DFT results

Formula, Functional, "N–B distance in the transition state, breaking bond [angstrom]", "abs(ν_imag) at the TS, rigid slab [cm^-1]", "Q_ads^TS (Bader, net) [e]", Change in forward activation energy on including zero-point energy [eV]
NBN* → BN* + N* on Ru(0001), rev-vdW-DF2, 2.34, 250, -1.36, -0.05